Calculated properties

amorphous SiO2 surface carrying 4.1 × 10¹⁴ OH/cm², band of the twist of CH2 bonded to C and N (the lower in wavenumber of 2 such; one mode per cell) at the reacting site after the step O-H* + SiMe3(NEt2) → O-SiMe2(NEt2)* + CH4, cell area 1.5 nm² by rev-vdW-DF2 (remark: not checked against measurements; one small patch, and a learned potential made the glass; the product may have lower forms) → IR band intensity per simulation cell (electric field along the surface normal) 2.0 km/mol